Computed values

Crystal, Space group, Functional, Result
RbCdAsF6, P312, r2SCAN + SOC, valence spin splitting 3 meV; conduction spin splitting 80 meV
CaBi2O4, Fdd2, r2SCAN + SOC, valence spin splitting 1 meV; conduction spin splitting 0.00 meV; conduction spin splitting coefficient α 0.12 eV Å
KAlGe2O6, C2/c, r2SCAN + SOC, valence spin splitting 0.00 meV; valence spin splitting coefficient α 0.00 eV Å; conduction spin splitting 0.00 meV; conduction spin splitting coefficient α 0.00 eV Å
C6H16I2N2Pd, C2/c, r2SCAN + SOC, valence spin splitting 0.00 meV; valence spin splitting coefficient α 0.00 eV Å; conduction spin splitting 0.00 meV; conduction spin splitting coefficient α 0.00 eV Å
NaNF, P21/c, r2SCAN + SOC, valence spin splitting 0.00 meV; valence spin splitting coefficient α 0.00 eV Å; conduction spin splitting 0.00 meV; conduction spin splitting coefficient α 0.00 eV Å
LiBa2NpO6, C2/m, r2SCAN + SOC, valence spin splitting 0.00 meV; valence spin splitting coefficient α 0.00 eV Å; conduction spin splitting 0.00 meV; conduction spin splitting coefficient α 0.00 eV Å
tetragonal tungsten bronze K2LaNb5O15, P4/mbm, r2SCAN + SOC, valence spin splitting 0.00 meV; valence spin splitting coefficient α 0.00 eV Å; conduction spin splitting 0.00 meV; conduction spin splitting coefficient α 0.00 eV Å
ZrSnF6, Fm-3m, r2SCAN + SOC, valence spin splitting 0.00 meV; valence spin splitting coefficient α 0.00 eV Å; conduction spin splitting 0.00 meV; conduction spin splitting coefficient α 0.00 eV Å
CaMgSi, P4/nmm, r2SCAN + SOC, valence spin splitting 0.00 meV; valence spin splitting coefficient α 0.00 eV Å; conduction spin splitting 0.00 meV; conduction spin splitting coefficient α 0.00 eV Å
C8H7N9O8, P-1, r2SCAN + SOC, valence spin splitting 0.00 meV; valence spin splitting coefficient α 0.00 eV Å; conduction spin splitting 0.00 meV; conduction spin splitting coefficient α 0.00 eV Å
La2HgS4, C2/m, r2SCAN + SOC, valence spin splitting 0.00 meV; valence spin splitting coefficient α 0.00 eV Å; conduction spin splitting 0.00 meV; conduction spin splitting coefficient α 0.00 eV Å
Sr3InP3, Pnma, r2SCAN + SOC, valence spin splitting 0.00 meV; valence spin splitting coefficient α 0.00 eV Å; conduction spin splitting 0.00 meV; conduction spin splitting coefficient α 0.00 eV Å